Calculated properties

When a Ga dangling bond back-bonded to three N atoms near the SiO2/GaN(1-100) interface (depth in GaN = 0.7 Å, relative to interface 2) is calculated with HISS (remark: one site in one model; shallow levels aren't counted), the stable charge state at the VBM of GaN is 1 e and the q(EF = E_CBM), GaN is 0.00 e.